With HSE06 on r²SCAN geometries, we obtain for a Zn atom (bonded to 3 O; to 4 O without the defect; 2.56 Å from the defect) at interstitial H (charge +1; as a hydroxyl; nearest metals In at 2.6 Å, Zn at 2.6 Å, In at 2.6 Å, In at 2.7 Å and In at 3.2 Å) in amorphous ternary oxide containing indium and zinc in a mole ratio of 1 to 1 (remark: such values missed their lab check; a learned potential made the glass) a ⁶⁷Zn NMR quadrupolar coupling parameter C_Q of 57.5 MHz. With r²SCAN, we obtain for V_O + S near the interface of a-Al2O3 on a-InGaZnO4 (0.7 angstroms inside the InGaZnO4 (amorphous) from interface 2) (remark: one site in one model; a lower structure may be missing; the passivant doesn't stay bonded at the defect; includes a wider rearrangement of the stack; an unsure charge correction; its depth differs with its charge; not checked against measurements) an energy required to remove the S atom to a free atom, with the Fermi level at the VBM of amorphous InGaZnO4 of 8.78 eV and an energy required to remove the S atom to a free atom, with the Fermi level at midgap of amorphous InGaZnO4 of 5.76 eV.